According to r2SCAN+rVV10 and r2SCAN, ZnIn2Se2S2 [P1, No. 1] has a highest longitudinal piezoelectric constant e of 0.32 C m⁻², a largest longitudinal piezoelectric modulus d of 5.5 pC/N, a largest shear component of the piezoelectric strain tensor of 9.8 pC/N, an absolute hydrostatic piezoelectric constant d_h of 0.3 pC/N, a longitudinal piezoelectric g constant maximised over direction of 63.6 mV m/N and a (k_t²)_max of 1.5 %.
According to DFT (r2SCAN), EuTaO4 [P2/c] (at 300 K) has a lattice thermal conductivity κ_L of an individual 100 nm crystallite along the a axis of 5.1 W/m·K, a phonon thermal conductivity in the b direction inside one 100 nm grain of 3.9 W/m·K and an intragrain lattice thermal conductivity along c for a grain size of 100 nm of 5.6 W/m·K.
According to DFT (r2SCAN), Mg3CdS4 [P-43m] (remark: signs depend on the cell's orientation) has an electro-optic coefficient r41 of -0.82 pm/V.
According to r2SCAN+U, LaUO2Cl2 [P4mm, No. 99] (evaluated at temperature T = 600 K) has a v_median of heat carriers along the axis of smallest κ of 1.6 km s⁻¹ and a median relaxation time of heat-carrying phonons along the lowest-κ direction of 5.0 ps.
At the HSE06+SOC level, mobile holes (h⁺) in LaOBr (lanthanum oxide bromide) [P4/nmm, No. 129] shows a Seebeck coefficient at 600 K and a carrier concentration of 1e+18 cm⁻³ of 709 μV/K, a Seebeck coefficient at 600 K and a carrier concentration of 1e+19 cm⁻³ of 511 μV/K, a Seebeck coefficient at 600 K and a carrier concentration of 1e+20 cm⁻³ of 319 μV/K and a Seebeck coefficient at 600 K and a carrier concentration of 1e+21 cm⁻³ of 149 μV/K.
According to r2SCAN+rVV10, RbTbSe2 [R-3m, No. 166] (evaluated at temperature T = 600 K) has a cubic anharmonic force as a percentage of the harmonic force at classical thermal displacements of 30, a four-phonon share of heat-carrying phonon scattering in per cent of 16 and an off-diagonal contribution to lattice thermal conductivity in percent of 6.
According to HSE06+SOC, mobile holes (h⁺) in Ca6Sn2NF [Fm-3m, No. 225] has a Seebeck coefficient at 900 K and a carrier concentration of 1e+18 cm⁻³ of 147 μV/K, a Seebeck coefficient at 900 K and a carrier concentration of 1e+19 cm⁻³ of 314 μV/K, a Seebeck coefficient at 900 K and a carrier concentration of 1e+20 cm⁻³ of 168 μV/K and a Seebeck coefficient at 900 K and a carrier concentration of 1e+21 cm⁻³ of 86 μV/K.
At the r2SCAN+rVV10 level, In2Te5 [I4/m] shows a heat of formation of -0.31 eV/atom. Experimentally, In2Te5 (phase not stated) has a formation enthalpy of -175.3 kJ/mol (298.15 K).
At the DFT (r2SCAN) level, Mg(ClO4)2 (anhydrous magnesium perchlorate) [P21/c, No. 14] shows a mean vibrational wavenumber of the Mg sublattice of 292 cm-1, a mean vibrational wavenumber of the Cl sublattice of 671 cm-1 and a mean vibrational wavenumber of the O sublattice of 503 cm-1.
According to hybrid DFT (HSE06), scheelite-type CaMoO4 [I41/a] has a clamped-ion dielectric permittivity ε(∞) of 3.57, a real part of the refractive index of 1.89, a Δn of 0.003, a sub-bandgap reflectance of 0.095 and an electronic polarizability volume of 8.57 Å³ per formula unit. Measurements on CaMoO4 (I41/a) find a refractive index of 1.974 (powellite, tetragonal, at 589 nm) and a size of the birefringence of 0.011 (powellite, at 589 nm).
At the DFT (r2SCAN) level, LiSr2(CN2)I3 [Fd-3m, No. 227] (remark: without LO-TO splitting) shows a maximum zone-center phonon frequency (no LO-TO splitting) of 2091 cm-1.
At the HSE06+SOC level, conduction-band electrons in Ba2MgO3 [C2/c, No. 15] shows a Seebeck coefficient at 300 K and a carrier concentration of 1e+18 cm⁻³ of -614 μV/K, a Seebeck coefficient at 300 K and a carrier concentration of 1e+19 cm⁻³ of -416 μV/K, a Seebeck coefficient at 300 K and a carrier concentration of 1e+20 cm⁻³ of -223 μV/K and a Seebeck coefficient at 300 K and a carrier concentration of 1e+21 cm⁻³ of -62 μV/K.